DFT results

crystal	symmetry	system	functional	remark	gallium-69 hyperfine parameter along the principal axis of weakest coupling [MHz]	intermediate-magnitude principal value of the ⁶⁹Ga hyperfine tensor [MHz]	gallium-69 hyperfine parameter along the principal axis of strongest coupling [MHz]
wurtzite GaN	P6_3mc	copper atom occupying a gallium lattice site (Cu(Ga)), charge +1, spin 3/2, about C3v symmetry, nucleus: Ga with 4 N at 1.93 to 1.98 Å, 3.2 Å from the atom with the most spin, mean of 3 alike	HSE06	the isotropic part lacks core polarization	-18.7	-21.9	-22.6